First-principles data

Calculations on Ru on the Ga site in hexagonal GaN (charge 0, spin 1/2, about Cs symmetry, nucleus: Ga with 4 N at 1.91 to 1.95 Å, 3.25 Å from the atom with the most spin, mean of 2 alike) with r²SCAN on HSE06 geometries yield a CQ(⁶⁹Ga) of -4.92 MHz and a net unpaired spin inside the atomic Voronoi polyhedron of 0.013 electrons.

Calculations on N on O's site next to interstitial Ga in β-Ga2O3 (C2/m) (charge +1, spin 1/2, on the O site with 3 Ga at a mean 1.87 Å, about Cs symmetry, nucleus: Ga with 4 O at 1.85 to 2.14 Å and 1 Ga at 2.52 Å, part of the defect, 2.52 Å from the atom with the most spin) with HSE06 (remark: this charge is never the stable one) yield a CQ(⁶⁹Ga) of -28.5 MHz, an EFG asymmetry parameter η of 0.77, a net unpaired spin inside the atomic Voronoi polyhedron of 0.210 electrons, an integrated s spin density inside the atomic PAW sphere of 0.060 electrons, an integrated p spin density inside the atomic PAW sphere of 0.066 electrons and a d-orbital spin population in the atom's PAW sphere of 0.030 electrons.